DFT results

| Compound | Symmetry | Theory | ΔHf [eV per atom] |
|---|---|---|---|
| In3Bi3Te5Se | Cm | HSE06 hybrid DFT | -0.26 |